Br9Cr2PbRb3 in Cm; r2SCAN+U+rVV10; opposite-spin valence band edge below the VBM 1.66 eV; energy of the other spin channel's band edge above the conduction band minimum 1.97 eV
As2BaCs3O8 in C2/m; r2SCAN; opposite-spin valence band edge below the VBM 0.08 eV; energy of the other spin channel's band edge above the conduction band minimum 3.54 eV
F7Fr3Rh in P4/mbm; r2SCAN; opposite-spin valence band edge below the VBM 0.21 eV; energy of the other spin channel's band edge above the conduction band minimum 2.41 eV
CrF6MnNa in P321; r2SCAN+U; opposite-spin valence band edge below the VBM 0.78 eV; energy of the other spin channel's band edge above the conduction band minimum 0.19 eV
chromium(III) iodide in R-3; r2SCAN+U+rVV10; opposite-spin valence band edge below the VBM 0.17 eV; energy of the other spin channel's band edge above the conduction band minimum 1.65 eV
I6K2NaV in R-3; r2SCAN+U+rVV10; opposite-spin valence band edge below the VBM 0.04 eV; energy of the other spin channel's band edge above the conduction band minimum 1.29 eV
CrF9Ti2 in C2; r2SCAN+U; opposite-spin valence band edge below the VBM 2.30 eV; energy of the other spin channel's band edge above the conduction band minimum 0.06 eV
Li4O18 in P2_1/c; r2SCAN; opposite-spin valence band edge below the VBM 0.54 eV; energy of the other spin channel's band edge above the conduction band minimum 5.50 eV
Ca3Na3O8Os in R-3m; r2SCAN; opposite-spin valence band edge below the VBM 0.73 eV; energy of the other spin channel's band edge above the conduction band minimum 0.33 eV
Co3CuF12Rb2 in P-1; r2SCAN+U; opposite-spin valence band edge below the VBM 0.06 eV; energy of the other spin channel's band edge above the conduction band minimum 0.34 eV
Cl5Pu2Rb in I4/mcm; r2SCAN+U; opposite-spin valence band edge below the VBM 4.76 eV; energy of the other spin channel's band edge above the conduction band minimum 1.06 eV
CeZrF7 in P21; r2SCAN+U; opposite-spin valence band edge below the VBM 4.34 eV; energy of the other spin channel's band edge above the conduction band minimum 0.65 eV
NpO6V2 in C2/m; r2SCAN+U; opposite-spin valence band edge below the VBM 1.72 eV; energy of the other spin channel's band edge above the conduction band minimum 0.86 eV
F7Rb2Th in C2/c; r2SCAN; opposite-spin valence band edge below the VBM 0.01 eV; energy of the other spin channel's band edge above the conduction band minimum 6.01 eV
juangodoyite C2CuNa2O6; r2SCAN+U; opposite-spin valence band edge below the VBM 0.50 eV; energy of the other spin channel's band edge above the conduction band minimum 2.80 eV
La2NpRb3Te6 in C2/m; r2SCAN+rVV10; opposite-spin valence band edge below the VBM 0.67 eV; energy of the other spin channel's band edge above the conduction band minimum 0.13 eV